Computed values

Crystal; Symmetry; System; Functional; Donor depth below Ec [eV]; Acceptor level position above Ev [eV]; Deepest defect transition level, from the nearer of the VBM and CBM [eV]
moganite-type AlPO4; P2/c; interstitial Al; r2SCAN, against HSE06's band edges; 2.42; 5.68; 3.84